According to HSE06 hybrid DFT, Rb3KBa4Ti4Nb4O24 (R3m) has a theoretical band gap with spin-orbit coupling of 3.85 eV.

At the r2SCANh level, La2Ti3O9 (C2/m) shows a theoretical band gap with spin-orbit coupling of 3.34 eV, a density of 5.41 g/cm³ and an energy above competing phases of 30 meV/atom.